Computed values

According to LAK ΔSCF on r²SCAN geometries, an In atom (neighbours O at 2.09, 2.12, 2.12, 2.21 and 2.51 Å; nearest metal Ga at 3.13 Å; 2.74 Å from the defect) at interstitial H (charge +1; as a hydroxyl; nearest metals Zn at 2.5 Å, In at 2.6 Å, In at 2.6 Å, In at 2.7 Å and Ga at 2.9 Å) in amorphous InGaZnO4 with a low mass density of 5.53 g cm⁻³ (remark: not checked against measurements; a learned potential made the glass; without the cell's charged background, about 0.2 eV higher per unit of positive charge) has an In 3d core-level binding energy shift relative to the In average in the defect-free film of 0.71 eV.